Calculated properties

DyCu2Ge2 in I4/mmm / r2SCAN / volume 16.6 Å³ per atom